DFT results

scalar-relativistic ωB97M-V gives a neutral S atom interacting with a neutral Re atom in vacuum (energies in the center-of-mass system, collision at zero impact parameter, lowest state found) (remark: not checked against measurements) a turning-point distance for a collision energy of 300 eV of 0.819 Å, a turning-point distance for a collision energy of 1000 eV of 0.583 Å and a turning-point distance for a collision energy of 3000 eV of 0.412 Å.

scalar-relativistic Hartree-Fock predicts that a neutral Co atom interacting with a neutral In atom in vacuum (energies in the center-of-mass system, collision at zero impact parameter, lowest state found) (remark: not checked against measurements) has a turning-point distance for a collision energy of 3000 eV of 0.4411 Å.

scalar-relativistic MP2 gives a neutral Kr atom interacting with a neutral In atom in vacuum (energies in the center-of-mass system, collision at zero impact parameter, lowest state found) (remark: not checked against measurements) a turning-point distance for a collision energy of 1 eV of 2.512 Å, a turning-point distance for a collision energy of 3 eV of 2.184 Å, a turning-point distance for a collision energy of 10 eV of 1.823 Å, a turning-point distance for a collision energy of 30 eV of 1.507 Å, a turning-point distance for a collision energy of 100 eV of 1.181 Å and a turning-point distance for a collision energy of 300 eV of 0.924 Å.

scalar-relativistic ωB97M-V predicts that a neutral F atom interacting with a neutral Sc atom in vacuum (energies in the center-of-mass system, collision at zero impact parameter, lowest state found) (remark: not checked against measurements) has a turning-point distance for a collision energy of 1 eV of 1.313 Å, a turning-point distance for a collision energy of 3 eV of 1.270 Å, a turning-point distance for a collision energy of 10 eV of 1.163 Å, a turning-point distance for a collision energy of 30 eV of 0.990 Å, a turning-point distance for a collision energy of 100 eV of 0.760 Å and a turning-point distance for a collision energy of 300 eV of 0.573 Å.

scalar-relativistic Hartree-Fock gives a neutral Rh atom interacting with a neutral Te atom in vacuum (energies in the center-of-mass system, collision at zero impact parameter, lowest state found) (remark: not checked against measurements) a turning-point distance for a collision energy of 1000 eV of 0.717 Å and a turning-point distance for a collision energy of 3000 eV of 0.517 Å.

scalar-relativistic MP2 gives a neutral Nb atom interacting with a neutral Te atom in vacuum (energies in the center-of-mass system, collision at zero impact parameter, lowest state found) (remark: not checked against measurements) a turning-point distance for a collision energy of 1000 eV of 0.706 Å and a turning-point distance for a collision energy of 3000 eV of 0.503 Å.

scalar-relativistic CCSD(T) predicts that a neutral Fe atom interacting with a neutral Pt atom in vacuum (energies in the center-of-mass system, collision at zero impact parameter, lowest state found) (remark: not checked against measurements; lacks spin-orbit coupling, which matters here; less sure, as one determinant describes the pair poorly) has a turning-point distance for a collision energy of 1 eV of 1.748 Å, a turning-point distance for a collision energy of 3 eV of 1.677 Å and a turning-point distance for a collision energy of 10 eV of 1.526 Å.

scalar-relativistic r2SCAN predicts that a neutral Co atom interacting with a neutral Y atom in vacuum (energies in the center-of-mass system, collision at zero impact parameter, lowest state found) (remark: not checked against measurements; r2SCAN's free Co atom has a configuration that isn't the lowest in CCSD(T)) has a turning-point distance for a collision energy of 1 eV of 1.564 Å, a turning-point distance for a collision energy of 3 eV of 1.505 Å, a turning-point distance for a collision energy of 10 eV of 1.380 Å, a turning-point distance for a collision energy of 30 eV of 1.214 Å and a turning-point distance for a collision energy of 100 eV of 0.995 Å.

scalar-relativistic CCSD(T) gives a neutral Al atom interacting with a neutral As atom in vacuum (energies in the center-of-mass system, collision at zero impact parameter, lowest state found) (remark: not checked against measurements) a turning-point distance for a collision energy of 1 eV of 1.761 Å, a turning-point distance for a collision energy of 3 eV of 1.657 Å, a turning-point distance for a collision energy of 10 eV of 1.459 Å, a turning-point distance for a collision energy of 30 eV of 1.206 Å, a turning-point distance for a collision energy of 100 eV of 0.913 Å and a turning-point distance for a collision energy of 300 eV of 0.693 Å.

scalar-relativistic CCSD(T) gives a neutral Ca atom interacting with a neutral I atom in vacuum (energies in the center-of-mass system, collision at zero impact parameter, lowest state found) (remark: not checked against measurements) a turning-point distance for a collision energy of 1000 eV of 0.609 Å and a turning-point distance for a collision energy of 3000 eV of 0.4172 Å.

scalar-relativistic Hartree-Fock predicts that an isolated pair of neutral Fe and Br atoms (lowest electronic state found, head-on collision, by centre-of-mass energy) (remark: not checked against measurements) has a turning-point distance for a collision energy of 1 eV of 1.836 Å, a turning-point distance for a collision energy of 3 eV of 1.746 Å, a turning-point distance for a collision energy of 10 eV of 1.555 Å, a turning-point distance for a collision energy of 30 eV of 1.306 Å, a turning-point distance for a collision energy of 100 eV of 1.029 Å and a turning-point distance for a collision energy of 300 eV of 0.798 Å.

scalar-relativistic r2SCAN predicts that a neutral Fe atom interacting with a neutral Ga atom in vacuum (energies in the center-of-mass system, collision at zero impact parameter, lowest state found) (remark: not checked against measurements) has a turning-point distance for a collision energy of 1 eV of 1.781 Å, a turning-point distance for a collision energy of 3 eV of 1.660 Å, a turning-point distance for a collision energy of 10 eV of 1.458 Å, a turning-point distance for a collision energy of 30 eV of 1.238 Å, a turning-point distance for a collision energy of 100 eV of 0.983 Å and a turning-point distance for a collision energy of 300 eV of 0.758 Å.

scalar-relativistic CCSD(T) gives a neutral Na atom interacting with a neutral Kr atom in vacuum (energies in the center-of-mass system, collision at zero impact parameter, lowest state found) (remark: not checked against measurements) a turning-point distance for a collision energy of 1 eV of 2.260 Å, a turning-point distance for a collision energy of 3 eV of 1.940 Å, a turning-point distance for a collision energy of 10 eV of 1.602 Å, a turning-point distance for a collision energy of 30 eV of 1.279 Å, a turning-point distance for a collision energy of 100 eV of 0.929 Å and a turning-point distance for a collision energy of 300 eV of 0.693 Å.

scalar-relativistic ωB97M-V predicts that a neutral Se atom interacting with a neutral Bi atom in vacuum (energies in the center-of-mass system, collision at zero impact parameter, lowest state found) (remark: not checked against measurements; lacks spin-orbit coupling, which matters here) has a turning-point distance for a collision energy of 1 eV of 1.948 Å, a turning-point distance for a collision energy of 3 eV of 1.873 Å, a turning-point distance for a collision energy of 10 eV of 1.712 Å, a turning-point distance for a collision energy of 30 eV of 1.494 Å and a turning-point distance for a collision energy of 100 eV of 1.210 Å.

scalar-relativistic MP2 gives a neutral Be atom interacting with a neutral C atom in vacuum (energies in the center-of-mass system, collision at zero impact parameter, lowest state found) (remark: not checked against measurements) a turning-point distance for a collision energy of 1000 eV of 0.1584 Å and a turning-point distance for a collision energy of 3000 eV of 0.0754 Å.

scalar-relativistic r2SCAN predicts that a neutral Fe atom interacting with a neutral Te atom in vacuum (energies in the center-of-mass system, collision at zero impact parameter, lowest state found) (remark: not checked against measurements) has a turning-point distance for a collision energy of 1 eV of 1.826 Å, a turning-point distance for a collision energy of 3 eV of 1.748 Å, a turning-point distance for a collision energy of 10 eV of 1.590 Å, a turning-point distance for a collision energy of 30 eV of 1.376 Å, a turning-point distance for a collision energy of 100 eV of 1.105 Å and a turning-point distance for a collision energy of 300 eV of 0.862 Å.

scalar-relativistic PBE0 predicts that a neutral Ga atom interacting with a neutral Pt atom in vacuum (energies in the center-of-mass system, collision at zero impact parameter, lowest state found) (remark: not checked against measurements; lacks spin-orbit coupling, which matters here) has a turning-point distance for a collision energy of 1 eV of 1.754 Å, a turning-point distance for a collision energy of 3 eV of 1.692 Å, a turning-point distance for a collision energy of 10 eV of 1.559 Å, a turning-point distance for a collision energy of 30 eV of 1.375 Å and a turning-point distance for a collision energy of 100 eV of 1.132 Å.

scalar-relativistic Hartree-Fock predicts that a neutral C atom interacting with a neutral Tc atom in vacuum (energies in the center-of-mass system, collision at zero impact parameter, lowest state found) (remark: not checked against measurements) has a turning-point distance for a collision energy of 1000 eV of 0.4023 Å and a turning-point distance for a collision energy of 3000 eV of 0.2585 Å.

scalar-relativistic CCSD(T) gives a neutral Ga atom interacting with a neutral Kr atom in vacuum (energies in the center-of-mass system, collision at zero impact parameter, lowest state found) (remark: not checked against measurements) a turning-point distance for a collision energy of 1 eV of 2.387 Å, a turning-point distance for a collision energy of 3 eV of 2.044 Å, a turning-point distance for a collision energy of 10 eV of 1.682 Å, a turning-point distance for a collision energy of 30 eV of 1.377 Å, a turning-point distance for a collision energy of 100 eV of 1.063 Å and a turning-point distance for a collision energy of 300 eV of 0.818 Å.

scalar-relativistic LDA gives a neutral Ca atom interacting with a neutral Mo atom in vacuum (energies in the center-of-mass system, collision at zero impact parameter, lowest state found) (remark: not checked against measurements) a turning-point distance for a collision energy of 1 eV of 1.832 Å, a turning-point distance for a collision energy of 3 eV of 1.691 Å, a turning-point distance for a collision energy of 10 eV of 1.509 Å, a turning-point distance for a collision energy of 30 eV of 1.298 Å, a turning-point distance for a collision energy of 100 eV of 1.033 Å and a turning-point distance for a collision energy of 300 eV of 0.804 Å.

scalar-relativistic MP2 predicts that a neutral Cr atom interacting with a neutral Tl atom in vacuum (energies in the center-of-mass system, collision at zero impact parameter, lowest state found) (remark: not checked against measurements; lacks spin-orbit coupling, which matters here) has a turning-point distance for a collision energy of 1 eV of 2.134 Å, a turning-point distance for a collision energy of 3 eV of 1.978 Å, a turning-point distance for a collision energy of 10 eV of 1.722 Å and a turning-point distance for a collision energy of 100 eV of 1.145 Å.

scalar-relativistic Hartree-Fock gives an isolated pair of neutral H and Ti atoms (lowest electronic state found, head-on collision, by centre-of-mass energy) (remark: not checked against measurements) a turning-point distance for a collision energy of 1 eV of 1.284 Å, a turning-point distance for a collision energy of 3 eV of 1.157 Å, a turning-point distance for a collision energy of 10 eV of 0.907 Å, a turning-point distance for a collision energy of 30 eV of 0.658 Å, a turning-point distance for a collision energy of 100 eV of 0.441 Å and a turning-point distance for a collision energy of 300 eV of 0.2796 Å.

scalar-relativistic Hartree-Fock predicts that a neutral Kr atom interacting with a neutral Sr atom in vacuum (energies in the center-of-mass system, collision at zero impact parameter, lowest state found) (remark: not checked against measurements) has a turning-point distance for a collision energy of 1 eV of 2.781 Å, a turning-point distance for a collision energy of 3 eV of 2.343 Å, a turning-point distance for a collision energy of 10 eV of 1.941 Å, a turning-point distance for a collision energy of 30 eV of 1.585 Å, a turning-point distance for a collision energy of 100 eV of 1.202 Å and a turning-point distance for a collision energy of 300 eV of 0.895 Å.

scalar-relativistic LDA predicts that a neutral Ar atom interacting with a neutral Sb atom in vacuum (energies in the center-of-mass system, collision at zero impact parameter, lowest state found) (remark: not checked against measurements) has a turning-point distance for a collision energy of 1000 eV of 0.594 Å and a turning-point distance for a collision energy of 3000 eV of 0.4005 Å.

scalar-relativistic Hartree-Fock predicts that an isolated pair of neutral B and Ga atoms (lowest electronic state found, head-on collision, by centre-of-mass energy) (remark: not checked against measurements) has a turning-point distance for a collision energy of 1000 eV of 0.3324 Å and a turning-point distance for a collision energy of 3000 eV of 0.2029 Å.

scalar-relativistic Hartree-Fock predicts that an isolated pair of neutral In and Lu atoms (lowest electronic state found, head-on collision, by centre-of-mass energy) (remark: not checked against measurements) has a turning-point distance for a collision energy of 1000 eV of 0.728 Å and a turning-point distance for a collision energy of 3000 eV of 0.536 Å.

scalar-relativistic PBE0 gives a neutral P atom interacting with a neutral I atom in vacuum (energies in the center-of-mass system, collision at zero impact parameter, lowest state found) (remark: not checked against measurements) a turning-point distance for a collision energy of 1 eV of 1.870 Å, a turning-point distance for a collision energy of 3 eV of 1.790 Å, a turning-point distance for a collision energy of 10 eV of 1.623 Å, a turning-point distance for a collision energy of 30 eV of 1.401 Å, a turning-point distance for a collision energy of 100 eV of 1.097 Å and a turning-point distance for a collision energy of 300 eV of 0.820 Å.

scalar-relativistic LDA predicts that an isolated pair of neutral Ga and Cd atoms (lowest electronic state found, head-on collision, by centre-of-mass energy) (remark: not checked against measurements) has a turning-point distance for a collision energy of 1000 eV of 0.629 Å and a turning-point distance for a collision energy of 3000 eV of 0.4546 Å.

scalar-relativistic LDA gives a neutral Mn atom interacting with a neutral Ru atom in vacuum (energies in the center-of-mass system, collision at zero impact parameter, lowest state found) (remark: not checked against measurements) a turning-point distance for a collision energy of 1000 eV of 0.596 Å and a turning-point distance for a collision energy of 3000 eV of 0.4166 Å.

scalar-relativistic ωB97M-V predicts that a neutral Rh atom interacting with a neutral Hg atom in vacuum (energies in the center-of-mass system, collision at zero impact parameter, lowest state found) (remark: not checked against measurements) has a turning-point distance for a collision energy of 1000 eV of 0.746 Å and a turning-point distance for a collision energy of 3000 eV of 0.548 Å.

scalar-relativistic r2SCAN gives an isolated pair of neutral Ca and Rb atoms (lowest electronic state found, head-on collision, by centre-of-mass energy) (remark: not checked against measurements) a turning-point distance for a collision energy of 1 eV of 2.779 Å, a turning-point distance for a collision energy of 3 eV of 2.262 Å, a turning-point distance for a collision energy of 10 eV of 1.808 Å, a turning-point distance for a collision energy of 30 eV of 1.451 Å, a turning-point distance for a collision energy of 100 eV of 1.094 Å and a turning-point distance for a collision energy of 300 eV of 0.814 Å.

scalar-relativistic ωB97M-V predicts that a neutral Ar atom interacting with a neutral Pt atom in vacuum (energies in the center-of-mass system, collision at zero impact parameter, lowest state found) (remark: not checked against measurements) has a turning-point distance for a collision energy of 300 eV of 0.846 Å, a turning-point distance for a collision energy of 1000 eV of 0.614 Å and a turning-point distance for a collision energy of 3000 eV of 0.4326 Å.